Calculated properties

PBEsol interface lineup with HSE06 oxide band edges gives TiN on 1.8 nm HfO2 and 0.74 nm SiO2, oxygen plane with 1 N an effective workfunction of 3.93 eV.

PBEsol interface line-up with HSE06 oxide band edges predicts that the 2.4 nm HfO2 film on 0.5 nm SiO2 with a top electrode of HfN and 2 N in the oxygen atomic layer has an effective workfunction of 4.12 eV.

PBEsol interface lineup with HSE06 oxide band edges gives the 1.4 nm HfO2 film on 0.7 nm SiO2 with a top electrode of WC and 3 N in the oxygen atomic layer an effective workfunction of 4.33 eV.

PBEsol interface lineup with HSE06 oxide band edges gives the HKMG stack (ZrN gate, 2.3 nm HfO2, 0.7 nm SiO2 interlayer) with 2 Al at the cap plane, 3 atom(s) missing from the O plane, 4 missing from the contact plane and 2 O present in the second plane an effective workfunction of 4.54 eV.